- Ba3As14 (P2_1/c, monoclinic), (010) face, a half layer of BaAs2 termination above As, As, As, Ba, As, 2 As, 2 As, As, Ba, As, As, As and BaAs2: r2SCAN+rVV10 displacement of surface barium atoms away from the middle of the slab -0.29 Å, displacement of surface arsenic atoms away from the middle of the slab -0.04 Å
- In2GeS4 (Pnma), (001) surface, ending in S over S: r2SCAN meta-GGA displacement of surface sulfur atoms away from the middle of the slab 0.07 Å
- Cs2NaAl3F12 (R-3m, rhombohedral), (0001) face, a half layer of Na termination above Cs: r2SCAN meta-GGA displacement of surface sodium atoms away from the middle of the slab -0.49 Å
- Li2EuGeS4 (I-42m, tetragonal), (101) face, a half layer of Eu termination above S: r2SCAN meta-GGA displacement of surface europium atoms away from the middle of the slab -0.50 Å
- Sr2Cu2ZnO2S2 (I4/mmm, tetragonal), (001) face, a half layer of Cu termination above S: r2SCAN meta-GGA displacement of surface copper atoms away from the middle of the slab -0.46 Å
- silver orthothiophosphate (Ag3PS4) (Pmn2_1, orthorhombic), (010) face, 2 S termination above 2 Ag: r2SCAN meta-GGA displacement of surface sulfur atoms away from the middle of the slab 0.10 Å
- germanium(II) sulfide (GeS) (P4/nmm, tetragonal), (101) face, S termination above Ge: r2SCAN+rVV10 displacement of surface sulfur atoms away from the middle of the slab 0.26 Å
- YAgSn2S4 (P2/m, monoclinic), (10-1) face, a half layer of AgSn termination above S: r2SCAN meta-GGA displacement of surface silver atoms away from the middle of the slab -0.14 Å, displacement of surface tin atoms away from the middle of the slab -0.14 Å
- LiCaGaN2 (P2_1/c, monoclinic), (100) face, LiGa termination above N: r2SCAN meta-GGA displacement of surface lithium atoms away from the middle of the slab 0.18 Å, displacement of surface gallium atoms away from the middle of the slab -0.13 Å
- CaNi4Sn2 (I4/mcm, tetragonal), (310) face, 2 Ni termination above Sn: r2SCAN meta-GGA displacement of surface nickel atoms away from the middle of the slab -0.18 Å
- Y2Au2In (P4/mbm, tetragonal), (110) face, a half layer of In termination above Y: r2SCAN meta-GGA displacement of surface indium atoms away from the middle of the slab -0.19 Å
- MgHgCd2S4 (I-42m), (001) surface, ending in half a plane of Cd over 2 S: r2SCAN+rVV10 displacement of surface cadmium atoms away from the middle of the slab -1.20 Å
- TaS4 (C2/c, monoclinic), (11-1) face, 3 S termination above S: r2SCAN+rVV10 displacement of surface sulfur atoms away from the middle of the slab 0.00 Å
- NaTbP2S6 (P-1, triclinic), (011) face, S termination above Na: r2SCAN meta-GGA displacement of surface sulfur atoms away from the middle of the slab -0.13 Å
- brannerite-type zinc metavanadate, (201) face, O termination above O: r2SCAN meta-GGA displacement of surface oxygen atoms away from the middle of the slab 0.15 Å
- Pr11Ni4In9 (Cmmm, orthorhombic), (110) face, a half layer of Pr termination above PrIn: r2SCAN meta-GGA displacement of surface praseodymium atoms away from the middle of the slab -0.10 Å
- Zr6CuTe2 (P-62m, hexagonal), (10-10) face, Zr termination above Te: r2SCAN meta-GGA displacement of surface zirconium atoms away from the middle of the slab -0.35 Å
- Si2NCl5 (P2_1/c, monoclinic), (011) face, Cl termination above Cl, Cl, Cl and Si2Cl: r2SCAN+rVV10 displacement of surface chlorine atoms away from the middle of the slab -0.08 Å
- Ti5Al2C3 MAX phase, (01-12) face, a half layer of TiC termination above Al: r2SCAN meta-GGA displacement of surface titanium atoms away from the middle of the slab -0.14 Å, displacement of surface carbon atoms away from the middle of the slab -0.27 Å
- Ti2VC2 (C2/m, monoclinic), (010) face, Ti2VC2 termination above Ti2VC2: r2SCAN meta-GGA displacement of surface titanium atoms away from the middle of the slab -0.10 Å, displacement of surface carbon atoms away from the middle of the slab 0.06 Å, displacement of surface vanadium atoms away from the middle of the slab -0.12 Å
- CaAu2 (Imma, orthorhombic), (001) face, 2 Au termination above Ca: r2SCAN meta-GGA displacement of surface gold atoms away from the middle of the slab -0.03 Å
- ErZn2 (Imma, orthorhombic), (011) face, ErZn termination above Zn: r2SCAN meta-GGA displacement of surface erbium atoms away from the middle of the slab -0.05 Å, displacement of surface zinc atoms away from the middle of the slab -0.21 Å
- calcium pyrovanadate (Ca2V2O7) (P-1, triclinic), (001) face, O termination above O and CaO: r2SCAN meta-GGA displacement of surface oxygen atoms away from the middle of the slab 0.07 Å
- keatite silicon(IV) oxide, (100) face, O termination above Si and O: r2SCAN meta-GGA displacement of surface oxygen atoms away from the middle of the slab -0.09 Å
- Bi5Cu4S10 (C2/m, monoclinic), (010) face, Bi5Cu4S10 termination above Bi5Cu4S10: r2SCAN meta-GGA displacement of surface copper atoms away from the middle of the slab -0.59 Å
- Ca2YAu3 (Cmmm, orthorhombic), (010) face, Ca termination above Au: r2SCAN meta-GGA displacement of surface calcium atoms away from the middle of the slab -0.02 Å
- La2Ni3 (Cmce), (010) surface, ending in La over Ni: r2SCAN meta-GGA displacement of surface lanthanum atoms away from the middle of the slab 0.04 Å
- vacancy-ordered double perovskite cesium hexaiodohafnate, (111) face, CsI3 termination above Hf: r2SCAN+rVV10 displacement of surface iodine atoms away from the middle of the slab 0.02 Å, displacement of surface cesium atoms away from the middle of the slab -0.27 Å
- Lu2Si2O7 (P43212), (001) surface, ending in half a plane of Lu2Si2O2 over O, O, O, O, O, Lu2Si2O2, O, O, O, O, O, Lu2Si2O2, O, O, O, O, O and Lu2Si2O2: r2SCAN meta-GGA displacement of surface silicon atoms away from the middle of the slab -0.73 Å, displacement of surface oxygen atoms away from the middle of the slab 0.23 Å, displacement of surface lutetium atoms away from the middle of the slab -0.46 Å
- Mn5Ge2 (Ibam, orthorhombic), (010) face, a half layer of Mn termination above Mn and Ge: r2SCAN meta-GGA displacement of surface manganese atoms away from the middle of the slab 0.10 Å
- Y4Co2InGe4 (C2/m), (201) surface, ending in Y over Ge: r2SCAN meta-GGA displacement of surface yttrium atoms away from the middle of the slab -0.10 Å
- zircon-type terbium chromate(V), (110) face, 2 O termination above TbCr, pattern: 1 of 2 that end so: r2SCAN meta-GGA displacement of surface oxygen atoms away from the middle of the slab 0.05 Å